At the DFT (r2SCAN) level, titanium on the zirconium site (TiZr) (7-fold site) in Zr5Ge4 (space group P6_3/mcm) (1-in-20 replacement) shows an a-axis lattice constant of 8.299 angstrom, a unit-cell parameter c of 5.708 angstrom, a mean distance between the dopant and its 7 nearest neighbours of 2.797 angstrom and an atomic volume change ΔΩ/Ω0 of -0.807 %.
At the DFT (r2SCAN) level, C substituting for N (site 2 of 2) in Hf4ZnN3 (space group P63/mmc) (1 in 18) shows an a-axis lattice constant of 3.210 angstrom, a unit-cell parameter c of 24.34 angstrom, a mean distance between the dopant and its 6 nearest neighbours of 2.238 angstrom and an atomic volume change ΔΩ/Ω0 of 0.364 %.
At the HSEsol level, the (100) ordered Mg0.25Zn0.75O surface (space group C2/m) (11.0 Å thick film) shows an electron affinity (EA) of 3.66 eV.
According to hybrid DFT (HSE06), Tl2PdCl3Br (space group Amm2) has a calculated energy gap between occupied and unoccupied states of 1.968 eV.
According to DFT (r2SCAN), LaYZnAl (space group F-43m) has an a-axis lattice constant of 7.398 angstrom.
At the SevenNet-0 (machine-learned potential) level, Sc2PdPt8Bi (space group I4/mmm) (pair in the middle configuration) shows a pair interaction energy (negative = attractive) of -0.012 eV.
At the DFT (PBEsol) level, the (11-20) La2AgIn3 surface (space group P3m1) (7.3 Å thick film) shows a N(E) within ~0.2 eV of EF of 0.968 states/eV per atom.
At the DFT (PBEsol) level, V7CrC4O4 (space group Cm) shows a N(E) within ~0.4 eV of EF of 0.696 states/eV per atom, a spin polarisation near the Fermi level of 6.89 % and a largest atomic spin magnetic moment of 0.979 μB.